We ran DFT-PBEsol on the band of the umbrella of CH3 bonded to O (2 modes per cell) at the reacting site after the step O-Hf(OMe)3* → O-HfH(OMe)2* + H2C=O (earlier: Hf(OMe)4 monomer binds at O-H and loses OMe as MeOH) on α-cristobalite SiO₂(101) with a single-silanol density of 4.9 nm⁻² (lateral cell size 1.6 nm²) (remark: not checked against measurements; another conformer than in r2SCAN+rVV10; the product may have lower forms; rough, from few k-points) and found that its in-plane IR intensity per cell (x + y) is 3.1 km/mol.